First-principles data

formula & symmetry & system & theory & remark & result \\
\hline
a-Ga$_2$O$_3$ & - & O atom (bonded to 3 Ga; 3.76 Å from the defect) (the higher in coupling of 2 such) at interstitial H (charge -1; as a hydroxyl; nearest metals Ga at 2.3 Å, Ga at 2.3 Å, Ga at 2.4 Å, Ga at 2.5 Å and Ga at 2.9 Å) & LAK on r2SCAN geometries & such values missed their lab check; a learned potential made the glass; metals trap two of the electrons; includes a lasting rearrangement of the glass & ¹⁷O quadrupolar coupling constant C_Q 5.70 MHz \\
reaction Sc(cyclo[CCHCHCHCH])CpCl* → ScCpCl* + cyclo[CCHCHCHCH]* on Sc/Si-terminated ScSi(010) (axes c < a < b) & - & - & harmonic transition-state theory on optB88-vdW//rev-vdW-DF2 & the same calculation in rev-vdW-DF2 missed its lab check on barriers; the saddle has no imaginary mode on a rigid slab; DFT didn't follow the whole path & log10 of the forward rate coefficient in s⁻¹ at 200 °C 0.8; log10 of the forward rate coefficient in s⁻¹ at 300 °C 3.0; log10 of the forward rate coefficient in s⁻¹ at 400 °C 4.5; log10 of the reverse reaction rate per site in s⁻¹ at unit coverages and 300 °C 10.4 \\
t-Hf$_{0.5}$Zr$_{0.5}$O$_2$ (101) slab in vacuum (P42/nmc, 6 cation layers) & - & indexed on a 3.6 × 3.6 × 5.2 Å cell, Hf and Zr in alternate planes, bare, doped with 2 Nd for Hf and 1 O vacancy per 45 Å² cell, dopants in the outermost cation layer & one-shot HSE06 on r2SCAN+rVV10 orbitals and geometries & the same calculation in r2SCAN+rVV10 missed its lab check; the doped film is only metastable; includes the doped film's leaving its phase with the dopants in the middle & neodymium segregation energy relative to the mid-slab position, negative values favorable -0.432 eV per Nd \\
O$_2$ adsorbate on a bare β-Si$_3$N$_4$(10$\bar{1}$0) slab & - & coverage 0.76 per nm², intact & r2SCAN+rVV10 & a bond of the surface opens & shortest bond from adsorbate O to surface Si 1.69 angstrom; maximum adsorption-induced O–O bond length change 0.292 angstrom \\
a free-standing (100) film of 6 cation layers cut from polar orthorhombic (Pca21) HfO2 & - & polar axis c, 1×2 cell, bare, doped with 2 Lu for Hf and 1 O vacancy per 51 Å² cell, dopants in the outermost cation layer & PBEsol on r2SCAN+rVV10 geometries & the same calculation in r2SCAN+rVV10 missed its lab check; the doped film is only metastable; the doped film is only metastable with the dopants in the middle; includes a rearrangement of a face with the dopants in the middle & segregation energy per Lu atom from the film center, negative if favored -0.400 eV per Lu \\
gaseous BH2(iPr) & - & name: isopropylborane & binary-encounter-Bethe (BEB) theory on G0W0 levels//ωB97X-D3(BJ) & not checked against measurements & total electron-impact ionization cross section at 12 eV 0.110 Å²; total electron-impact ionization cross section at 15 eV 1.21 Å²; total electron-impact ionization cross section at 20 eV 3.99 Å²; total electron-impact ionization cross section at 30 eV 8.03 Å²; total electron-impact ionization cross section at 50 eV 11.1 Å²; total electron-impact ionization cross section at 70 eV 11.7 Å² \\
ordered Hf$_{0.5}$Zr$_{0.5}$O$_2$ & Pc, monoclinic & O vacancy complexed with the H interstitial, on the O site with 1 Hf + 2 Zr neighbours at a mean 2.11 Å, net spin 0 μB at charge -1 and 1 μB at charge -2, in a metastable form at charge -1 & HSE06 & the host also self-traps holes; such values missed their lab check & FWHM at 0 K of the luminescence from hole capture by a centre of charge -2 0.48 eV \\
wet chemical oxidation of the Cd-S bond in CdS (cluster model Cd(OH)(H$_2$O)$_2$-SH) by aqueous Br$_2$ & - & 3 further explicit waters, etchant at 1 mol/L, multistep oxidation & ωB97M-V/SMD//B3LYP-D4 & this method missed its lab check; the metal has fewer neighbors than in many solids, so may react far more easily than its film; the metal may hold too few waters; ωB97M-V's barriers on metals are below measured ones & gas-phase electronic term ΔE‡_gas of the Gibbs energy of activation at 25 °C 76.2 kJ mol⁻¹; solvation part of ΔG$_{act}$ (continuum model, T = 25 °C) -26.9 kJ mol⁻¹; vibrational zero-point term in the activation Gibbs energy at T = 25 °C -8.2 kJ mol⁻¹; thermal enthalpy contribution to the Gibbs free energy of activation at 25 °C 2.6 kJ mol⁻¹; entropy term (-TΔS) of the free energy barrier at 25 °C -6.5 kJ mol⁻¹ \\
the reaction CH3OH* → CH3O* + H* on Ru(0001) precovered with 1.9 chd per nm² & - & 1.59 nm² cell, chd: 1,3-cyclohexadiene & optB88-vdW//rev-vdW-DF2 & the same calculation in rev-vdW-DF2 missed its lab check on clean surfaces' barriers; any barrier to entering the layer is left out & TS energy vs. gas-phase reactant -0.07 eV \\
gaseous TiF4(CO)⁻ & - & doublet, in loosely held pieces, anion of: carbonyltetrafluorotitanium & ωB97X-D3(BJ) & - & Ti-F distance (min.) 1.868 angstrom; Ti-C internuclear distance 3.770 angstrom \\
polar orthorhombic (Pca21) Hf0.5Zr0.5O2 with Zn on 3.12% of the cation sites and compensating vacancies on 1.56% of the O sites & - & (111) film at +2% biaxial strain, one quasi-random Zr16Hf15ZnO63 cell, single domain, axis 1 the long one and 3 along the polarization as counted from fluorite & r2SCAN+rVV10 & not checked against measurements & d$_{33}$,eff of a clamped film along the film normal 0.22 pm/V \\
polar orthorhombic (Pca21) HfO$_2$ with Ca on 6.25% of the cation sites and compensating vacancies on 3.12% of the O sites & - & (111) film at +2% biaxial strain, one quasi-random Hf30Ca2O62 cell, uniform polarization reversal with oxygen crossing the cation planes, through Pbcm & HSE06 on r2SCAN+rVV10 geometries & not checked against measurements & ferroelectric switching energy barrier 181.3 meV per formula unit \\
zircon-type HfSiO$_4$ & - & Si on the Hf site complexed with Si on the Hf site, charge +1, spin 1/2, about C1 symmetry, nucleus: O with 1 Si at 1.63 Å and 2 Hf at 2.12 to 2.28 Å, 2.8 Å from the atom with the most spin & HSE06 & - & p-orbital spin population in the atom's PAW sphere 0.020 electrons \\
gas-phase abstraction by Cl from Pt(acetylacetonate)2, giving Pt(CH$_3$C(O)CHC(CH$_2$)O)(acetylacetonate) + HCl & - & acac: acetylacetonate & r2SCAN-D4//ωB97X-D3(BJ) & the same calculation in ωB97M-V missed its lab check on activation energies & enthalpy of the doublet transition state relative to the separated reactants at 298 K -55.6 kJ mol⁻¹ \\
InP & - & Sb-for-In substitution, net spin 0 μB at charge +2 and 1 μB at charge +1 & DD-r2SCAN + one-dimensional multiphonon theory with HSE06 coupling & other routes probably dominate; depends on where the coupling is taken; such values missed their lab check badly, and real capture can be far faster & hole trapping cross-section at 300 K, direct multiphonon mechanism, trap charge +1 before capture 1.8e-21 cm² \\
In-Ga-Zn oxide (amorphous, 3:2:1 metal atomic ratio) & - & O atom (bonded to 1 In and 2 Ga; 2.38 Å from the defect) at interstitial H (charge -1; as a hydroxyl; nearest metals In at 2.6 Å, Ga at 2.6 Å, In at 2.6 Å, In at 2.6 Å and Ga at 2.9 Å) & r²SCAN & such values missed their lab check; a learned potential made the glass; it may ionize in a larger cell; metals trap two of the electrons, and in HSE06 such forms are almost never as stable as charge +1 & ¹⁷O quadrupolar coupling constant C_Q 4.00 MHz; quadrupole asymmetry parameter η 0.51 \\
pristine GaAs(110) & - & etch step NF3(g) → F (on 1 Ga) + NF2 (on 1 As) (NF3 breaking its N-F bond), 1.35 nm² cell & r2SCAN+rVV10 & charges from the smooth valence density & partial charge (Bader) on the reacting gallium at the transition state 0.77 e; partial charge (Bader) on the reacting nitrogen at the transition state 0.85 e; partial charge (Bader) on the reacting fluorine at the transition state -0.41 e \\
reaction MoH2Cp2* → MoH2(Cp)* + (Cp)* on Mo(321) & - & - & harmonic transition-state theory on optB88-vdW//rev-vdW-DF2 & the same calculation in rev-vdW-DF2 missed its lab check on barriers; an adsorbate's ring lies on the surface, and has nearly left its metal; the saddle has no imaginary mode on a rigid slab; it probably has a faster way to split & log10 of the forward rate coefficient in s⁻¹ at 200 °C 12.8; log10 of the forward rate coefficient in s⁻¹ at 300 °C 12.8; log10 of the forward rate coefficient in s⁻¹ at 400 °C 12.7 \\
otherwise H-covered 4H-SiC(000-1) & - & reaction Al(CH3)3(g) → Al(CH3)2* + CH3* (dissociative adsorption) at two neighbouring top atoms (bare C and bare C), 0.98 nm² cell & r2SCAN+rVV10 & its electronic state is in doubt & zero-point vibrational energy (ZPVE) correction to the adsorption energy of the reactant before it reacts 0.00 eV \\
α-quartz GeO2 & P3121 & vacancy of O next to interstitial H, charge -1, C2 symmetry, local vibrational mode: the 2nd highest of 4, a bend or wag of H across its bond to O & r²SCAN & the structure may be metastable in r2SCAN & fractional contribution of the defect's hydrogen atom to the kinetic energy of the mode 0.93; fractional contribution to the kinetic energy of the mode from one oxygen atom located 0.97 Å from the defect hydrogen 0.03; polar angle θ of the displacement relative to c (defect H) 59 ° \\
low-density a-InGaZnO$_4$ model with ρ = 5.24 g·cm⁻³ & - & O atom (bonded to 1 In, 1 Ga and 1 Zn; 2.84 Å from the defect) at an O vacancy with one H 2.5 Å away (charge -1; as H on metal; the missing O was bonded to 1 In and 2 Zn; the metals nearest to the vacant site are Zn at 1.2 Å, In at 1.9 Å, Zn at 2.8 Å, Ga at 3.1 Å and Ga at 3.4 Å) & LAK on r2SCAN geometries & such values missed their lab check; a learned potential made the glass; metals trap two of the electrons, and in HSE06 such forms are almost never as stable as charge +1 & ¹⁷O quadrupolar coupling constant C_Q 4.50 MHz \\
a-SiO$_2$ with surface Si–CH$_3$ groups (4.1 nm⁻²) & - & one impact of a neutral 35 eV Ar atom, incident along the normal, on a line that passes 0.98 Å from H 1.2 Å above the top and 1.54 Å from H 1.4 Å above the top, slab at 0 K, depths below the host's highest atom, negative above it & r2SCAN molecular dynamics & the total energy wasn't well conserved; one trajectory, not a mean; a learned potential made the glass & lattice kinetic energy of the slab at time 1 fs 0.00 eV; lattice kinetic energy of the slab at time 6 fs 0.00 eV; lattice kinetic energy of the slab at time 11 fs 0.10 eV; lattice kinetic energy of the slab at time 16.1 fs 1.14 eV; lattice kinetic energy of the slab at time 22.5 fs 3.08 eV; lattice kinetic energy of the slab at time 29 fs 7.08 eV \\
hexagonal BN & - & N on the B site complexed with the H interstitial, at the measured lattice, charge 0, spin 1/2, about Cs symmetry, nucleus: N with 1 H at 1.00 Å and 2 B at 1.42 Å, 2.41 Å from the atom with the most spin & DD-PBE0 on HSE06 geometries & - & ¹⁴N isotropic hyperfine coupling constant 1.72 MHz; ¹⁴N anisotropic hyperfine constant b (A∥ = a + 2b) 1.62 MHz; atomic spin population (Voronoi partitioning) 0.021 electrons \\
gas-phase dissociative electron attachment e⁻ + GaCl2(hfac) → GaCl(hfac) + Cl⁻ & - & hfac: hexafluoroacetylacetonato & ωB97M-V//ωB97X-D3(BJ) & not checked against measurements & thermochemical threshold at 0 K 0.80 eV \\